When a sheet of Hf3Zr2S10 (+0.5% uniaxial strain along a shortest lattice vector) is calculated with RPBE, the CBM depth below vacuum is 5.12 eV.

We ran HSE06 on a sheet of Ge3SnO4 (remark: doubtful) and found that its CBM depth below vacuum is 2.31 eV.

We ran HSE06 on a sheet of In2SeS (remark: doubtful) and found that its CBM depth below vacuum is 4.22 eV.

When a sheet of ZrS2 is calculated with PBEsol, the CBM depth below vacuum is 5.34 eV.